1. B1 terbium antimonide, (1 1 0) surface plane, TbSb-terminated, with TbSb beneath: r²SCAN+rVV10 Tb surface-atom displacement along the outward normal, referenced to the slab center -0.21 Å, Sb surface-atom displacement along the outward normal, referenced to the slab center 0.17 Å
2. Al7BN8 (Cm), Hf substitutional on Al (HfAl), site 4b at 0.34 0.24 0.17: r²SCAN with HSE06 band edges unpaired electron number in the q = +1 state 0.00, unpaired electron number in the q = 0 state 1, unpaired electron number in the q = -1 state 0.00
3. ErAgPb (P-62m), (10-10) surface plane, terminated by a half-occupied layer of ErAgPb, with Ag beneath: DFT-r2SCAN average surface stress (fxx + fyy)/2 (positive in tension) 0.4 N/m
4. MgInAlTe4 (I-4), vacancy on the In sublattice (VIn): r²SCAN+rVV10 with HSE06 band edges (remark: further charges may be stable) E(1+/0) - E_VBM 0.86 eV, donor ionization energy (1+/0) 1.32 eV, acceptor ionization energy (0/1-) 1.05 eV, E_CBM - E(0/1-) 1.13 eV, E(1-/2-) - E_VBM 1.44 eV, E_CBM - E(1-/2-) 0.74 eV